r2SCAN predicts that V3Fe4Ga (R-3m, no. 166) has a C_abs/V of a small sphere in water (400–700 nm) of 11 μm²/μm³ and a C_abs/V of a small sphere in water (700–1350 nm) of 4.6 μm²/μm³.